Compound, Case, Method, Remark, Result
clean ruthenium (0001) surface, "reaction Ru(tmm)(CO)3 → C7H5O3Ru* + H* (by C-H scission; Ru(tmm)(CO)3 = tricarbonyl(trimethylenemethane)ruthenium) at a full inhibitor layer of ethanethiol (bound by EtSH → C2H5S* + ½ H2; 6.3 per nm²), supercell area of 1.57 nm²", r2SCAN+rVV10, "the inhibitors move aside, over an unknown barrier", reacting C-H distance at the transition state 1.62 Å; reacting H-Ru distance at the transition state 1.65 Å; reacting C-Ru distance at the transition state 2.17 Å
clean tungsten (110) surface, "reaction Hf(MeCp)2Me2 → C14H19Hf* + H* (by C-H scission; Hf(MeCp)2Me2 = dimethylbis(methylcyclopentadienyl)hafnium) at a full inhibitor layer of aniline (bound by aniline → C6H6N* + ½ H2; 2.0 per nm²), supercell area of 1.48 nm²", r2SCAN+rVV10, an unconfirmed saddle, reacting C-H distance at the transition state 1.42 Å; reacting H-W distance at the transition state 1.85 Å; reacting C-W distance at the transition state 2.39 Å